DFT results

PBE predicts that zinc blende AlAs (No. 216) ((001) plane strained biaxially by -1%) has a density ρ of 3.632 g/cc, a mean distance to the closest neighbouring atom of 2.473 Å, a shortest center-to-vertex distance in the As coordination polyhedron of 2.473 Å, a d_max from As to its first coordination shell of 2.473 Å and an ε⊥ (normal to the (001) plane) of 0.936 %. Measurements on unstrained AlAs (zincblende, F-43m) find a density of 3.76 g/cm³ (calculated from lattice parameter).
PBEsol gives TiNb4N5 (No. 71) a density ρ of 7.923 g/cc, a mean distance to the closest neighbouring atom of 2.145 Å, a unit-cell edge length a of 3.056 Å, a unit-cell parameter b of 4.321 Å, a cell length c of 15.54 Å and a mean Ti-site bond distance (CN = 6) of 2.112 Å.
PBE predicts that HfSi (Cmcm) has a density ρ of 9.688 g/cc, a mean distance to the closest neighbouring atom of 2.720 Å, a unit-cell edge length a of 3.894 Å, a unit-cell parameter b of 4.800 Å, a cell length c of 7.577 Å and a minimum distance from Hf to any other atom of 2.720 Å. Experimentally, HfSi (FeB type, Pnma) has a density of 10.27 g/cm³.
r2SCAN+rVV10 predicts that Ga2NP (No. 164) has a density ρ of 5.934 g/cc, a mean distance to the closest neighbouring atom of 2.280 Å, a unit-cell edge length a of 3.099 Å, a cell length c of 6.206 Å and a mean Ga-site bond distance (CN = 3) of 2.181 Å.
PBEsol gives InB3Al2N6 (No. 156) a density ρ of 4.460 g/cc, a mean distance to the closest neighbouring atom of 1.670 Å, a unit-cell edge length a of 2.904 Å, a cell length c of 14.55 Å and a mean B-site bond distance (CN = 4) of 1.692 Å.
PBEsol gives VSi5C5Sn (No. 8) a density ρ of 4.308 g/cc, a mean distance to the closest neighbouring atom of 1.941 Å, a unit-cell edge length a of 11.86 Å, a unit-cell parameter b of 3.099 Å, a cell length c of 7.875 Å and an angle β between the conventional lattice vectors a and c of 99.64 deg.
PBEsol predicts that Cu2PbSiO6 (No. 146) has a density ρ of 7.374 g/cc, a mean distance to the closest neighbouring atom of 1.892 Å, a unit-cell edge length a of 5.180 Å, a cell length c of 13.32 Å and a mean Pb-site bond distance (CN = 6) of 2.204 Å.
r2SCAN predicts that LiBiO3 (R-3c) has a density ρ of 7.351 g/cc, a mean distance to the closest neighbouring atom of 1.947 Å, a unit-cell edge length a of 5.382 Å, a cell length c of 14.26 Å and a mean Bi-site bond distance (CN = 6) of 2.107 Å.
PBE gives HfMoN2 (No. 174) a density ρ of 10.79 g/cc, a mean distance to the closest neighbouring atom of 2.095 Å, a unit-cell edge length a of 5.255 Å, a cell length c of 5.839 Å and a mean first-shell distance at the Mo site of 2.125 Å.
PBE predicts that ordered ZnSe0.75S0.25 (No. 221) has a density ρ of 5.914 g/cc, a mean distance to the closest neighbouring atom of 2.650 Å, a unit-cell edge length a of 5.301 Å and a mean Zn-site bond distance (CN = 6) of 2.650 Å.
PBE gives Ti4ZnGeC2 (No. 187) a density ρ of 5.359 g/cc, a mean distance to the closest neighbouring atom of 2.290 Å, a unit-cell edge length a of 3.076 Å, a cell length c of 13.37 Å and a mean Ge-site bond distance (CN = 6) of 2.765 Å.
PBE predicts that In3PSb2 (No. 119) has a density ρ of 5.221 g/cc, a mean distance to the closest neighbouring atom of 2.745 Å, a unit-cell edge length a of 4.525 Å, a cell length c of 19.23 Å and a mean P-site bond distance (CN = 4) of 2.655 Å.